DFT results

| crystal | symmetry | system | functional | result |
|---|---|---|---|---|
| MoTiGe | Pnma | at 2.5 GPa | LAK | DOS near EF (about ±0.4 eV) 0.462 states/eV per atom |
| Ni3Cr | Pmmm | (001) in-plane biaxial strain of +0.5% | PET-OMat-S (machine-learned potential) | strain-induced change in total energy 0.708 meV atom⁻¹; mean in-plane normal stress in the tension-positive convention 2.081 GPa |
| CuCo5 | Cmmm | +2.25% biaxial strain in the (100) plane, other dimensions held | LDA | DOS near EF (about ±0.2 eV) 1.176 states/eV per atom; spin polarization ratio near the Fermi energy -70.67 %; maximum local spin moment 1.665 Bohr magnetons |
| VMo3O8 | Pmm2 | - | PBEsol | DOS near EF (about ±0.4 eV) 0.569 states/eV per atom; spin polarization ratio near the Fermi energy -7.47 %; maximum local spin moment 1.022 Bohr magnetons |